Calculated properties

Formula & Case & Functional & Remark & Migration barrier in the easiest direction minus the bulk's, plus the segregation energy [eV] \\
\hline
diffusion of the Ir vacancy along the Σ5 (310)[001] symmetric tilt grain boundary in CsCl-type IrAl & - & r2SCAN meta-GGA & not checked against measurements & -1.18 \\
diffusion of the Ti self-interstitial along the coincidence interface of C54 TiSi2(001) with two sheets of graphene & matched at 1:4 surface cells, rotated by 0.1°, graphene strained by -2.8% and -3.4%, with a the shortest axis and c the longest & r²SCAN+rVV10 & the same calculation in r2SCAN missed its lab check; an idealized interface; the defect's lowest form includes an antisite, and might come apart; a path might leave an antisite behind & -2.00 \\